- Rb₂HCl (space group R3̄m, no. 166): r2SCAN+rVV10 conduction-band density-of-states effective mass 0.51 m₀, effective density of states at the conduction band edge at 300 K 9.1e+18 per cm³, ΔE to next CB 1.74 eV, effective mass of holes 7.5 m₀, hole density-of-states effective mass 17 m₀, valence-band effective DOS at 300 K 1.7e+21 per cm³